DFT results

According to r2SCAN meta-GGA, an O atom (bonded to 2 In, 1 Ga and 1 Zn; 3.68 Å from the defect) at an O vacancy holding one H (charge +1; as H on metal; the missing O was bonded to 1 In, 1 Ga and 2 Zn; nearest metals In at 1.9 Å, Zn at 2.0 Å, Zn at 2.1 Å, Ga at 2.2 Å and Ga at 3.6 Å) in amorphous oxide with a metal composition of In:Ga:Zn = 2:1:1 (remark: not checked against measurements; a learned potential made the glass; without the cell's charged background, about 0.2 eV higher per unit of positive charge; with the core hole its sign may differ) has an initial-state O 1s core-level shift (CLS) from the mean O binding energy in the defect-free film of 0.07 eV and a defect-induced initial-state shift in the O 1s binding energy of the same atom of -0.06 eV.

At the rev-vdW-DF2//r2SCAN+rVV10 level, the etch step CH3Cl(g) → CH3 (on 3 Re) + Cl (on 3 Re) (CH3Cl breaking its C-Cl bond) on clean Re(0001) slab (1.05 nm² cell) (remark: not checked against measurements) shows an energy of reaction, separated reactants to product of -2.66 eV.

According to RPBE on r2SCAN geometries, solute W atoms in Al3Sc (scandium trialuminide) in Pm-3m (rich limits set by the pure elements or spontaneous vacancies, ignoring other compounds) (remark: the same calculation in r2SCAN missed its lab check) has a Q (V_Al mechanism, equilibrium, Al-rich, from the most stable site) of 4.16 eV and an equilibrium activation energy Q for diffusion via Al vacancies in the Sc-rich limit, measured from its lowest-energy site of 2.79 eV.

According to optB88-vdW//r2SCAN+rVV10, tetrakis(tert-butoxo)hafnium adsorbed on a full inhibitor layer of pyridine (bound by pyridine → C5H4N* + ½ H2; 4.7 per nm²), less one molecule per cell, on bare Cu(111) (1.48 nm² cell) (remark: not checked against measurements) has a molecular adsorption energy (negative if bound) of -1.26 eV.